Calculated properties

Within r²SCAN+rVV10, a Cl atom (bonded to Hf of the surface) of reacted MoO2Cl2 (split into ClMoO2 (on Hf and O) and Cl (on Hf)) on clean monoclinic HfO$_2$(001) slab (surface coverage 0.95 nm⁻²) (remark: the surface is metastable, as it has a lower form; other products may be lower) is found to have a Cl–Hf bond length to the surface of 2.36 angstrom and a vertical position with respect to the top non-H surface atom prior to adsorption of 1.7 angstrom.

Within r2SCAN, nitrogen-doped GaAs (F-43m) with a dopant concentration of 3.4×10²⁰ atoms/cm³ (1.56% of the arsenic replaced) (r2SCAN cell size and shape kept as before doping, periodically spaced neutral dopants, local point group -43m) (remark: not checked against measurements) is found to have a ⟨d$_{NN}$⟩ around N of 2.083 angstrom, a deviation of the nitrogen position from the ideal site of 0.00 angstrom and an average bond length of the replaced host atom before doping of 2.454 angstrom.

ScAuSi in P-6m2 (r2SCAN structure) was studied in r²SCAN with spin–orbit coupling + Boltzmann transport with a constant mean free path (remark: the same calculation in r2SCAN missed its lab check; a component's sign depends on the scattering that is assumed), where its 295 K ordinary Hall coeff. (low field, B along a, − for electrons, + for holes) equals -32.1 ×10⁻¹⁰ m³/C, its low-field ordinary R$_H$ (295 K, H ∥ c) equals 58.4 ×10⁻¹⁰ m³/C and its 295 K ordinary Hall coeff. (low field, avg. over directions, − for electrons, + for holes) equals -1.97 ×10⁻¹⁰ m³/C.

Within DD-PBE0, O_i in a-In-Ga-O (In:Ga = 2:1) (site forming a peroxide in charge state 0, one O bonded to Ga (1.86 Å) and In (2.17 Å), the other to two In (2.22 and 2.52 Å)) (remark: a learned potential made the glass; not checked against measurements, and a related check on crystals missed; a single hole may be bound too weakly; one site in one model; includes a lasting rearrangement of the glass; a lower form of another sort isn't counted) is found to have a (0/-) charge transition level below the CBM of 0.66 eV, a (-/2-) charge transition level below the CBM of 1.99 eV, an acceptor ionization energy (0/-) of 2.45 eV and a (-/2-) charge transition level above the VBM of 1.12 eV.

the gas-phase dissociative electron attachment e⁻ + AlH3(py) → AlH2(py)⁻ + H (py: pyridine) was studied in PBE0-D3(BJ)//ωB97X-D3(BJ) (remark: not checked against measurements; a ground state's spin is unsure), where its thermodynamic threshold energy at 0 K equals 2.51 eV.

Substitutional Cl (Cl_Mo) in the off-centre configuration in rhombohedral Al$_5$Mo intermetallic in R$\bar{3}$c was studied in PBEsol + defect scattering theory (remark: not checked against measurements), where its direction-averaged residual resistivity per atomic percent in the dilute limit equals 66.4 μΩ cm per at.%.

Within detailed balance with unit sticking on optB88-vdW//rev-vdW-DF2, tmeda adsorbed on Ni-terminated δ-Ni2Si(100) (axes b < a < c) (tmeda: tetramethylethylenediamine) (remark: the same calculation in rev-vdW-DF2 missed its lab check on binding energies) is found to have a log₁₀ of the desorption rate coefficient in s⁻¹ at 200 °C of -6.5, a log₁₀ of the desorption rate coefficient in s⁻¹ at 300 °C of -2.0 and a log₁₀ of the desorption rate coefficient in s⁻¹ at 400 °C of 1.1.

HfCl4 adsorbed on a full inhibitor layer of acetylacetone (enol) (bound by Hacac + NH2* → C5H7O2* + NH3; 3.4 per nm²), less one molecule per cell, on a-Si$_3$N$_4$ with 4.3 NH$_2$/nm² and 4.3 NH/nm² (lateral cell area: 1.16 nm²) was studied in optB88-vdW//r²SCAN+rVV10 (remark: not checked against measurements; one patch of a glass that a learned potential made; the slab has a lower form), where its non-dissociative adsorption energy (negative if bound) equals -1.56 eV.

antipolar Pbca Hf$_{0.5}$Zr$_{0.5}$O$_2$ co-doped with 3.12% Ga on the cation sublattice and 1.56% F on the anion sublattice (zero external stress, random alloy modelled by one Zr$_{16}$Hf$_{15}$GaO$_{63}$F SQS) was studied in HSE06 on r²SCAN+rVV10 geometries (remark: not checked against measurements), where its theoretical band gap E$_g$ (counting any defect levels) equals 5.6 eV.

Within ωB97M-V//ωB97X-D3(BJ), gaseous Co(OSi(OH)3)Cp is found to have a ground-state spin degeneracy 2S+1 of 4.

Within r2SCAN, substitutional tin (Sn_In) with additional hydrogen near the a-HfO$_2$/a-In$_3$GaZn$_2$O$_8$ heterointerface (at a depth of 1.5 Å in amorphous In$_3$GaZn$_2$O$_8$ from interface 1) (remark: one site in one model; this method missed its lab check) is found to have an O-H bond distance, charge state +2 of 0.984 angstrom, a ν̃_harm(O-H), charge state +2 of 3335 cm-1, an anharmonic ν(O-H), q = +2 of 3036 cm-1, an O-D stretch frequency in the harmonic approximation, charge state +2 of 2428 cm-1 and an anharmonic ν(O-D), q = +2 of 2271 cm-1.

An O atom (bonded to 3 In and 1 Zn; 3.53 Å from the defect) at interstitial H (charge +1; as a hydroxyl; nearest metals In at 2.5 Å, Zn at 2.5 Å, Zn at 2.7 Å, Zn at 2.7 Å and In at 2.7 Å) in InGaZnO$_4$ quenched into the amorphous state at 270 K ps⁻¹ was studied in HSE06 on r²SCAN geometries (remark: such values missed their lab check; a learned potential made the glass), where its C_Q(¹⁷O) equals 1.84 MHz.

Within LAK on r²SCAN geometries, an O atom (bonded to 1 In, 1 Ga and 1 Zn; 3.18 Å from the defect) at interstitial H (charge +1; as a hydroxyl; nearest metals Ga at 2.3 Å, Zn at 2.4 Å, Ga at 2.8 Å, In at 3.1 Å and Zn at 3.2 Å) in amorphous In-Ga-Zn oxide (In:Ga:Zn = 4:2:3) (remark: such values missed their lab check; a learned potential made the glass) is found to have a C_Q(¹⁷O) of 4.12 MHz.

Al(CH$_3$)$_2$Cl* on Mo(110) was studied in rev-vdW-DF2 (remark: this method missed its lab check; some starts fell apart, so it may be short-lived), where its adsorption energy (negative values indicate binding) equals -2.02 eV and its formation energy taking Al(s), CH$_4$(g), HCl(g) and H$_2$(g) as the reference states equals -1.87 eV.

gaseous Ga(NH2)3 (name: triamidogallium) was studied in r²SCAN-D4//ωB97X-D3(BJ) (remark: not checked against measurements; the ion is at best metastable), where its EA (adiabatic) equals -0.07 eV and its first VDE of the corresponding monoanion equals 0.66 eV.

Within PBEsol + transition-state theory with r²SCAN vibrations, tetragonal tantalum trialuminide in I4/mmm (off-stoichiometric, +0.2 at.% Al, Strukturbericht D0_22) (remark: the same calculation in r2SCAN missed its lab check on diffusion in compounds; a lower path may exist) is found to have an E$_a$ of Ta net-transport diffusivity (not tracer) at 300 °C, ∥ c of 5.35 eV, a log10 D_Ta (cm²/s) at 100 °C, ∥ c, net transport, not tracer of -72.4, a log10 D_Ta (cm²/s) at 300 °C, ∥ c, net transport, not tracer of -47.1 and a log10 D_Ta (cm²/s) at 400 °C, ∥ c, net transport, not tracer of -40.1.

the gas-phase dissociation SnCl(OMe) → SnCl + OCH3 was studied in PBE0-D3(BJ)//ωB97X-D3(BJ) (remark: not checked against measurements), where its bond dissociation energy at 0 K equals 3.27 eV.

Within r²SCAN on r²SCAN+rVV10 geometries, a C atom (in C3H7O; bonded to H, O and 2 C) of reacted acetone (turned into C3H7O (with H from the slab, on Si)) on Si$_{0.5}$Ge$_{0.5}$(100)-(2×1) with the dangling bond of every dimer atom saturated by one H (surface coverage 0.82 nm⁻²) (remark: one random arrangement of the alloy; other products may be lower) is found to have a Q$_{Bader}$ of C (ground state) of 0.50 e, a q$_{Bader}$(C) with the core hole (hole charge included) of -0.60 e and a number of electrons gained by the adsorbate on core-hole formation from Bader analysis, which overestimates the charge transfer of 0.17.

the gas-phase dissociative ionization e⁻ + InMe2(nPr) → InMe2 + nPr⁺ (rearranged) + 2 e⁻ was studied in ωB97M-V//ωB97X-D3(BJ) (remark: not checked against measurements), where its thermodynamic threshold energy at 0 K equals 9.64 eV.

Within rev-vdW-DF2, Mo_2 supported on α-cristobalite SiO$_2$(101) with Si-CH$_3$ groups at a coverage of 4.9 nm⁻² (before reaction with the surface) (remark: the same calculation in r2SCAN+rVV10 missed its lab check; rests on an intact structure that is metastable against reacting with the surface; the flat form isn't level) is found to have an energy of the heaped or upright form less the flat-lying form of -0.13 eV.

Cu substituting for Co at the coincidence interface of B20 CoSi(001) with Ti-terminated TiN(111) (one solute atom per 1.15 nm², matched at 6:15 surface cells, rotated by 0°, TiN strained by 1.5% and -2.4%) was studied in r2SCAN (remark: not checked against measurements; an idealized interface, with no sites tried inside the TiN; the host has moments that may be an artifact; the interface was relaxed in a higher electronic state), where its minimum segregation energy over all sites, relative to a substitutional site in bulk CoSi (negative if bound) equals -0.56 eV.

Al substituting for Sc at the Σ3 (112)[1-10] symmetric tilt grain boundary in L12 Al3Sc (one antisite atom per 1.64 nm²) was studied in r2SCAN (remark: not checked against measurements), where its minimum segregation energy over all sites, relative to a substitutional site in bulk Al$_3$Sc (negative if bound) equals -1.72 eV.

Within r2SCAN, the APB on (110) in cubic aluminum antimonide in F$\bar{4}$3m (with in-plane displacement from the ideal configuration, n-type, carrier density 2×10²⁰ cm⁻³) (remark: not checked against measurements) is found to have a fault energy per unit area of 437 mJ/m².

Within a collision-limit estimate on r²SCAN-D4//PBE0-D3(BJ), the gas-phase reaction NbF4(NMe2) → NbF4 + NMe2 (remark: not checked against measurements) is found to have a log10 k$_∞$ (s⁻¹), upper bound, 200 °C of -13.5, a log10 k$_∞$ (s⁻¹), upper bound, 300 °C of -7.7 and a log10 k$_∞$ (s⁻¹), upper bound, 400 °C of -3.7.

the surface reaction CH$_2$NH$_2$_ads → CH$_2$NH_ads + H_ads on single-crystal W(110) was studied in r²SCAN+rVV10//rev-vdW-DF2 (remark: not checked against measurements), where its reaction energy with each species adsorbed separately equals -1.08 eV.

Ti(NMe2)4 adsorbed on θ-TaN(0001), with a full layer of NH in the places of the next N (molecular adsorption, coverage 1.12 nm⁻²) was studied in vdW-DF2 (remark: not checked against measurements; an idealized termination), where its E$_{ads}$ (negative for stable adsorption) equals -0.79 eV.

An O atom (bonded to 2 In and 1 Ga; 3.73 Å from the defect) at interstitial H (charge +1; as a hydroxyl; nearest metals Ga at 2.3 Å, Ga at 2.5 Å, Zn at 2.6 Å, In at 2.7 Å and Zn at 3.2 Å) in amorphous In-Ga-Zn-O (In:Ga:Zn = 2:2:1) was studied in HSE06 on r²SCAN geometries (remark: such values missed their lab check; a learned potential made the glass), where its C_Q(¹⁷O) equals 3.66 MHz.

Within RPBE ΔSCF on r²SCAN+rVV10 geometries, a Ti atom (bonded to 4 I) of gaseous titanium tetraiodide (TiI4) (one molecule in free space) (remark: less sure for a transition metal in a compound) is found to have a Ti 2p3/2 core-level shift with respect to Ti bound to 4 Cl atoms in gaseous TiCl$_4$ of -1.82 eV.

A surface F atom (bonded to Al; accepting an H bond from Br; 0.4 Å above the adsorbate-free surface's top heavy atom) beside intact adsorbed HBr on amorphous Al2O3 with 7.2 F per nm² (coverage 0.90 per nm²) was studied in r²SCAN+rVV10 (remark: one small patch, and a learned potential made the glass; the surface is metastable, as it has a lower form; a bond of the surface opens), where its fluorine–aluminum bond length equals 1.70 angstrom and its H-to-acceptor distance in the hydrogen bond received from bromine equals 1.57 angstrom.

Within HSE06 on r²SCAN geometries, a Ga atom (bonded to 4 O at 1.83 to 1.96 Å) in amorphous In-Ga-Zn-O (In:Ga:Zn = 3:2:1) (defect-free, melt-quenched sample 1) (remark: such values missed their lab check; a learned potential made the glass) is found to have a quadrupole interaction constant C_Q of the ⁷¹Ga nucleus of -25.5 MHz.

Within ωB97M-V/SMD//B3LYP-D4 with 12 explicit outer waters plus a DLPNO-CCSD(T) correction found without them, the aqueous equilibrium [VO2(OH)2]⁻ + H4SiO4 ⇌ [VO2(H3SiO4)(OH)]⁻ + H2O (ligand, in any protonation state: silicate) (remark: not checked against measurements, and ωB97M-V/SMD's mean absolute error on binding constants is 1.8 log units; a large T1 diagnostic) is found to have a log K value for the reaction at 25 °C of 2.8.

the aqueous conversion of [Ga(NH3)4(H2O)2]³⁺ (octahedral, singlet) to [Ga(NH3)4(H2O)]³⁺ (trigonal bipyramidal, singlet) (balanced with H2O(l)) was studied in ωB97M-V/SMD//B3LYP-D4 with no outer waters (remark: not checked against measurements), where its standard Gibbs energy change at 25 °C equals 12.3 kJ/mol.